Calculations on TaAg8 in I4/mmm (-1.6% biaxial strain in the (001) plane) with PBEsol yield a lattice strain perpendicular to the (001) planes of 2.553 %.